## Ca2YbTaO6 (Pc)
r2SCAN results
atomic volume: 12.9 Å³ per atom

## Cs3PaSn2S6 (C2/m, monoclinic)
r2SCAN+rVV10 results
atomic volume: 30.1 Å³ per atom